r²SCAN shifted to the HSE06 gap predicts that Ba3LaAl2O8 (P2/c) has a computed absorption onset relative to the band gap of 0.07 eV, an energy at which direct absorption first reaches 10 per micrometre of 2.59 eV, an optical absorption coefficient for vertical transitions at a wavelength of 589 nm of 0.00 per μm and a theoretical maximum power conversion efficiency of a 0.5 μm thick solar cell from direct absorption of 11.2 %.

r²SCAN shifted to the HSE06 gap gives AgAuSe₄ (P2/c, no. 13) a computed absorption onset relative to the band gap of 0.78 eV, an energy at which direct absorption first reaches 10 per micrometre of 1.43 eV, an optical absorption coefficient for vertical transitions at a wavelength of 589 nm of 44 per μm and a theoretical maximum power conversion efficiency of a 0.5 μm thick solar cell from direct absorption of 9.0 %.

r²SCAN+rVV10 shifted to the HSE06 gap predicts that ZnMnIn₄Se₈ (P4̄, no. 81) has a computed absorption onset relative to the band gap of 0.06 eV, an energy at which direct absorption first reaches 10 per micrometre of 2.96 eV, an optical absorption coefficient for vertical transitions at a wavelength of 589 nm of 2.1 per μm and a theoretical maximum power conversion efficiency of a 0.5 μm thick solar cell from direct absorption of 21.1 %.

r²SCAN+rVV10 shifted to the HSE06 gap gives K₂TbPuTe₄ (P2/m, no. 10) (remark: 4f levels left out) a computed absorption onset relative to the band gap of 0.13 eV, an energy at which direct absorption first reaches 10 per micrometre of 2.73 eV, an optical absorption coefficient for vertical transitions at a wavelength of 589 nm of 1.5 per μm and a theoretical maximum power conversion efficiency of a 0.5 μm thick solar cell from direct absorption of 19.9 %.

r²SCAN shifted to the HSE06 gap + SOC gives Cs2SrCaBi2 (P-4m2) a computed absorption onset relative to the band gap of 0.31 eV, an energy at which direct absorption first reaches 10 per micrometre of 2.00 eV, an optical absorption coefficient for vertical transitions at a wavelength of 589 nm of 13 per μm and a theoretical maximum power conversion efficiency of a 0.5 μm thick solar cell from direct absorption of 24.5 %.

r²SCAN shifted to the HSE06 gap gives CsRa2BiO5 (Immm) a computed absorption onset relative to the band gap of 0.41 eV, an energy at which direct absorption first reaches 10 per micrometre of 3.40 eV, an optical absorption coefficient for vertical transitions at a wavelength of 589 nm of 0.00 per μm and a theoretical maximum power conversion efficiency of a 0.5 μm thick solar cell from direct absorption of 4.5 %.

r²SCAN+U shifted to the HSE06 gap gives Mg2Co3O8 (P63mc) a computed absorption onset relative to the band gap of 0.00 eV, an energy at which direct absorption first reaches 10 per micrometre of 2.54 eV, an optical absorption coefficient for vertical transitions at a wavelength of 589 nm of 0.00 per μm and a theoretical maximum power conversion efficiency of a 0.5 μm thick solar cell from direct absorption of 16.3 %.

r²SCAN+rVV10 shifted to the HSE06 gap gives KHgPuS₃ (Cmcm, no. 63) a computed absorption onset relative to the band gap of 0.15 eV, an energy at which direct absorption first reaches 10 per micrometre of 2.46 eV, an optical absorption coefficient for vertical transitions at a wavelength of 589 nm of 1.5 per μm and a theoretical maximum power conversion efficiency of a 0.5 μm thick solar cell from direct absorption of 20.6 %.

r²SCAN shifted to the HSE06 gap predicts that ordered Cs₀.₂₅Rb₀.₅K₀.₂₅Au (R3̄m, no. 166) has a computed absorption onset relative to the band gap of 1.36 eV, an energy at which direct absorption first reaches 10 per micrometre of 2.14 eV, an optical absorption coefficient for vertical transitions at a wavelength of 589 nm of 8.7 per μm and a theoretical maximum power conversion efficiency of a 0.5 μm thick solar cell from direct absorption of 2.2 %.

r²SCAN+rVV10 shifted to the HSE06 gap gives LiCaUS4 (Imma) a computed absorption onset relative to the band gap of 0.60 eV, an energy at which direct absorption first reaches 10 per micrometre of 3.41 eV, an optical absorption coefficient for vertical transitions at a wavelength of 589 nm of 0.00 per μm and a theoretical maximum power conversion efficiency of a 0.5 μm thick solar cell from direct absorption of 4.6 %.

r²SCAN shifted to the HSE06 gap gives Zr₃Ni₄As₄ (I4̄2m, no. 121) a computed absorption onset relative to the band gap of 0.38 eV, an energy at which direct absorption first reaches 10 per micrometre of 1.63 eV, an optical absorption coefficient for vertical transitions at a wavelength of 589 nm of 30 per μm and a theoretical maximum power conversion efficiency of a 0.5 μm thick solar cell from direct absorption of 19.7 %.

r²SCAN+rVV10 shifted to the HSE06 gap gives ordered Hf₀.₅Zr₀.₅Se₂ (C2/m, no. 12) a computed absorption onset relative to the band gap of 0.94 eV, an energy at which direct absorption first reaches 10 per micrometre of 2.06 eV, an optical absorption coefficient for vertical transitions at a wavelength of 589 nm of 12 per μm and a theoretical maximum power conversion efficiency of a 0.5 μm thick solar cell from direct absorption of 14.5 %.